Computed values

1. ordered Mg₀.₈Zn₀.₂S₀.₂Te₀.₄Se₀.₄ in P1, no. 1: r2SCAN-L mean electron mass 0.21 electron masses
2. Zr₂Ti₄MoN₇ in C2/m, no. 12, (100) surface, film thickness 9.6 Å: GGA-PBEsol density of states within about 0.2 eV of the Fermi level 0.494 states/eV per atom
3. gamma-Ba₄Ta₂O₉ in P6₃/m, no. 176: r2SCAN0 calculated widest gap near the Fermi level 6.643 eV, calculated gap between filled and empty levels 6.643 eV
4. SnGeTe₃ in Ima2, no. 46, (010) surface, film thickness 6.3 Å: GGA-PBEsol work function 4.90 eV